DFT results

We ran r2SCAN molecular dynamics on one impact of a neutral 35 eV Ar atom on CH3-functionalized amorphous SiO2 (4.1 Si-CH3 per nm²) (incident along the normal, aimed at a point 0.1 Å from the middle of the widest gap between the top atoms, on a line that passes 1.83 Å from O 1.7 Å below the top and 1.53 Å from O 2.5 Å below the top, slab at 0 K) (remark: not checked against measurements; one trajectory, not a mean; a learned potential made the glass) and found that its exit angle of the reflected Ar (from the normal) is 21 degrees and its scattering angle of the reflected Ar (from its incident direction) is 159 degrees.